DFT results

- a-HfSiO4/crystalline NbScC2 interface, with 4.5 O/nm² at the interface: r2SCAN (remark: a learned potential made the glass; this method failed its lab check) effective metal work function 4.083 eV
- film of rhombohedral MoB2(10-14) on orthorhombic BaSi2O5(100): r2SCAN+rVV10 with HSE06 band edges (remark: this method failed a lab check: a barrier's change between two metals on one substrate) n-type barrier height 2.72 eV, p-type barrier height 3.96 eV
- tetragonal InGaAs2(112) [zincblende (110)] deposited on tetragonal AlInP2(100) [zincblende (110)], lattice match 3: HSE06 (remark: not checked against measurements) VBM of InGaAs2 relative to AlInP2 0.72 eV, CBM of InGaAs2 relative to AlInP2 -0.87 eV
- tetragonal InGaP2(112) [zincblende (110)] covered by orthorhombic RuB2(110): r2SCAN+rVV10 shortest nearest-neighbor distance across the interface 2.06 Å, interfacial dipole shift 0.80 eV
- Nb2AlC/GaN(10-10): r2SCAN with HSE06 band edges (remark: this method failed its lab check) n-type barrier height 0.73 eV, p-type barrier height 2.42 eV
- a-Ge0.6Ba0.4O1.6/4H-SiC interface: r2SCAN with hybrid band edges (remark: a learned potential made the glass) valence band discontinuity (barrier for holes from 4H-SiC into Ge0.6Ba0.4O1.6) 2.583 eV
- a-Al2O3/largely disordered Pt3Tl interface, with 2 O/nm² at the interface: r2SCAN (remark: a learned potential made the glass) work function of the separated electrode 5.164 eV, rigid work of separation 1.699 J/m2
- cubic SrN2O6(111) covered by hexagonal MoS2(0001): r2SCAN+rVV10 interfacial work of separation 0.20 J/m2, shortest nearest-neighbor distance across the interface 3.08 Å, interfacial dipole shift 0.01 eV